Simulation summary

MACE-MPA-0 (machine-learned potential) gives Mg2AlInP2O10 in P21 a bulk modulus of 63 GPa. r2SCAN predicts that Cd3SeS2(100) surface in Imm2 (6.3 Å thick film) has a surface energy of 0.45 J/m2. PBEsol gives F_O in MgO in Fm-3m (1 out of 16) (remark: doubtful) a net spin moment of the cell of 0.334 μB and a largest spin moment on one atom of 0.008 μB. When bulk SiO2 (amorphous) is measured, the band gap is 8.9 eV (approximate). PBE0@PBE gives SiO2(110) surface in C2221 (13.0 Å thick film) a calculated band gap of 4.53 eV. r2SCAN predicts that the (010) surface of Sc3In2N5 in Immm (4.5 Å film) has a surface energy of 1.12 J/m2. PBEsol gives a neutral O vacancy in Ge2N2O in Cmc21 (30-atom cell, from the pure elements) a formation energy of 3.27 eV. LDA gives a freestanding sheet of GeSe2 an electron affinity of 4.07 eV. PBEsol predicts that CsCl-type YRh(110) surface (12.0 Å thick film) has a surface energy of 1.43 J/m2. optB88-vdW predicts that a film with its surfaces parallel to the (111) planes of CoSi2 (roughly 9 Å in thickness, outermost Si sites occupied by W) has a density of states within about 0.2 eV of the Fermi level of 0.556 states/eV per atom, a spin polarisation near the Fermi level of 36.20 % and a largest spin moment on one atom of 0.379 μB. PBEsol+D3 predicts that O_N (site 4 of 8) in ordered Si0.5Ge2.5N4 in Pm (1 out of 16) has a calculated widest gap near the Fermi level of 1.558 eV and a calculated gap between filled and empty levels of 0.000 eV. PET-OMAD-S (machine-learned potential) gives Ti2CSi in Imm2 (remark: without LO-TO splitting) a highest zone-center phonon of 650 cm-1. HSE06@PBE predicts that a freestanding sheet of Sb2Se3 has an ionization potential of 5.67 eV.